DFT (PBE) run on Gd₂AuSn₄ (space group P4̄m2) finished: electronic density of states near the Fermi level (within about 0.2 eV) = 0.513 states/eV per atom, DOS spin polarization near EF = -20.20 %, highest spin magnetic moment among all atomic sites = 6.963 Bohr magnetons
DFT (PBEsol) run on Ag₄Bi (space group Ccce) finished: electronic density of states near the Fermi level (within about 0.2 eV) = 0.325 states/eV per atom
DFT (r2SCAN) run on Ni4SiGe3 (space group Pm), +3% biaxial strain in the (001) plane, other dimensions held finished: electronic density of states near the Fermi level (within about 0.2 eV) = 0.305 states/eV per atom
DFT (PBEsol) run on simple cubic antimony, at a pressure of 4 GPa (remark: doubtful) finished: electronic density of states near the Fermi level (within about 0.2 eV) = 0.448 states/eV per atom
GFN1-xTB (tight binding) run on Si₃C₂ (space group Imm2), at a pressure of 15 GPa finished: electronic density of states near the Fermi level (within about 0.2 eV) = 0.251 states/eV per atom
DFT (PBE) run on IrCo₃ (space group Cmmm) finished: electronic density of states near the Fermi level (within about 0.2 eV) = 1.347 states/eV per atom, average Fermi velocity = 2.952 10⁵ m/s, DOS spin polarization near EF = -46.80 %, highest spin magnetic moment among all atomic sites = 1.852 Bohr magnetons
LAK run on NiAs-type CrTe (space group P63/mmc) finished: electronic density of states near the Fermi level (within about 0.2 eV) = 0.392 states/eV per atom, average Fermi velocity = 3.951 10⁵ m/s, DOS spin polarization near EF = 100 %, highest spin magnetic moment among all atomic sites = 3.952 Bohr magnetons [experiment: ordered moment = 2.45 μB (NiAs type, for Cr)]
DFT (PBE) run on Fe5CoPtNi (space group P4/mmm) finished: electronic density of states near the Fermi level (within about 0.2 eV) = 0.966 states/eV per atom, DOS spin polarization near EF = -47.98 %, highest spin magnetic moment among all atomic sites = 2.626 Bohr magnetons
DFT (r2SCAN) run on Fe (iron) (space group Fm3̄m), biaxial ε∥ = +1.6%, (001) plane (remark: doubtful) finished: electronic density of states near the Fermi level (within about 0.2 eV) = 1.566 states/eV per atom, average Fermi velocity = 3.822 10⁵ m/s
TPSS run on L12 NbRu₃ finished: electronic density of states near the Fermi level (within about 0.2 eV) = 1.123 states/eV per atom, average Fermi velocity = 4.860 10⁵ m/s
DFT (PBE) run on Na₂CoMnO₄ (space group P3̄m1) (remark: doubtful) finished: electronic density of states near the Fermi level (within about 0.2 eV) = 0.533 states/eV per atom, DOS spin polarization near EF = 5.65 %, highest spin magnetic moment among all atomic sites = 2.741 Bohr magnetons
DFT-LDA run on Ni3Sn2Bi2 (space group C2/m), -3% biaxial strain in the (010) plane (remark: doubtful: the k-mesh, or the interpolation on it, may be too coarse) finished: electronic density of states near the Fermi level (within about 0.2 eV) = 0.434 states/eV per atom
DFT-LDA run on CuZr (space group Pm3̄m) finished: electronic density of states near the Fermi level (within about 0.2 eV) = 1.299 states/eV per atom
DFT (PBEsol) run on HfMoSe₄, two-dimensional (2D) nanosheet finished: electronic density of states near the Fermi level (within about 0.2 eV) = 0.521 states/eV per atom
LAK run on Ti₂GaAl (space group Pmmm), biaxial ε∥ = +1%, (001) plane finished: electronic density of states near the Fermi level (within about 0.2 eV) = 0.691 states/eV per atom
DFT (PBEsol) run on Pt₂Pd₂GeSi₃ (space group Pm), biaxial ε∥ = -1%, (001) plane finished: electronic density of states near the Fermi level (within about 0.2 eV) = 0.248 states/eV per atom, strain energy = 2.335 meV/atom, average in-plane stress (tensile positive) = -2.502 GPa